m-HfO<sub>2</sub>, W replacing Hf neighboring Zr replacing Hf (W<sub>Hf</sub>–Zr<sub>Hf</sub>), charge +1, spin 1/2, about C1 symmetry, nucleus: Hf with 7 O at 2.04 to 2.23 Å, 3.42 Å from the atom with the most spin
functional: HSE
remark: hardly checked against measurements for such a metal; the isotropic part lacks core polarization
smallest-magnitude principal value of the ¹⁷⁷Hf hyperfine tensor: 25.2 MHz
¹⁷⁷Hf HFC principal value A<sub>ii</sub> (second largest in magnitude): 25.9 MHz
largest-magnitude principal value of the ¹⁷⁷Hf hyperfine tensor: 28.6 MHz

a-In–Ga–Zn–O with cation ratio In:Ga:Zn = 3:1:2, Zn atom (bonded to 3 O and 1 H; to 4 O without the defect; 1.87 Å from the defect) at an O vacancy with one H 2.8 Å away (charge -1; as H on metal; the missing O was bonded to 2 In, 1 Ga and 1 Zn; the metals nearest to the vacant site are In at 1.5 Å, In at 2.1 Å, Zn at 2.2 Å, Ga at 2.2 Å and Ga at 3.4 Å)
functional: r²SCAN
remark: not checked against measurements; a learned potential made the glass; metals trap two of the electrons, and in HSE06 such forms are almost never as stable as charge +1; without the cell's charged background, about 0.2 eV higher per unit of positive charge; with the core hole its sign may differ
Zn 1s binding energy shift without final-state effects, relative to the Zn average in the defect-free film: 1.01 eV
Zn 1s binding energy shift in the initial-state approximation, relative to the same atom without the defect: 0.59 eV